Calculated properties

BaPdZn$_{2}$ (space group Cmcm) / r2SCAN meta-GGA / width of the photon-energy range with hyperbolic dispersion: 0.00 eV / average imaginary part of the interband relative permittivity (800–2500 nm): 32
La2Cu3Ga5 (space group Ibam) / r2SCAN meta-GGA / width of the photon-energy range with hyperbolic dispersion: 0.00 eV / average imaginary part of the interband relative permittivity (800–2500 nm): 29
Mg$_{2}$In$_{5}$ (space group P4/mbm) / r2SCAN meta-GGA / width of the photon-energy range with hyperbolic dispersion: 0.00 eV / average imaginary part of the interband relative permittivity (800–2500 nm): 62
Y2Rh4Ge3Sb (space group P-4m2) / r2SCAN meta-GGA / width of the photon-energy range with hyperbolic dispersion: 0.00 eV / average imaginary part of the interband relative permittivity (800–2500 nm): 38
Mg$_{3}$Ag$_{3}$Ga$_{8}$ (space group Immm) / r2SCAN meta-GGA / width of the photon-energy range with hyperbolic dispersion: 0.00 eV / average imaginary part of the interband relative permittivity (800–2500 nm): 51
CaMg12Zn5 (space group Immm) / r2SCAN meta-GGA / width of the photon-energy range with hyperbolic dispersion: 0.00 eV / average imaginary part of the interband relative permittivity (800–2500 nm): 64
Y$_{2}$ScPd (space group P4/mmm) / r2SCAN meta-GGA / width of the photon-energy range with hyperbolic dispersion: 0.00 eV / average imaginary part of the interband relative permittivity (800–2500 nm): 28
BaPdCuSn$_{2}$ (space group P4/nmm) / r2SCAN meta-GGA / width of the photon-energy range with hyperbolic dispersion: 0.00 eV / average imaginary part of the interband relative permittivity (800–2500 nm): 30